At the HSE06 hybrid DFT level, an In vacancy near the interface of Al2O3 on cation-terminated In0.5Ga0.5As(001) (9.3 Å into the In0.5Ga0.5As from interface 2, the lower cation-terminated (001) face of In0.5Ga0.5As against Al2O3, at a site bonded to 4 As) (remark: one site in one model; a metastable level; the defect moves or rebonds away from this site; not converged with the cell's size; this method missed its lab check; includes rebonding) shows a vertical transition level relative to the valence band maximum of In0.5Ga0.5As, q = 0 → -1 of 0.84 eV, an energy gained by relaxing the defect in charge state -1 from the geometry of charge state 0 of 0.60 eV and a 1D configuration coordinate offset ΔQ, charge states 0/-1 of 22.1 amu^½ Å.